DFT results

crystal, space group, system, functional, V/N [Å3/atom]
InGa2Al3N6, P3m1, -3% uniaxial strain along [0001], PET-MAD-S 1.6+D3(BJ) (machine-learned potential), 11.3